Formula	Space group	Functional	Density ρ [g/cm³]	Energy relative to the most stable decomposition products [meV per atom]	N(EF) [per eV per atom]
BiSb2Te4	No. 166	rev-vdW-DF2	6.93	54	0.49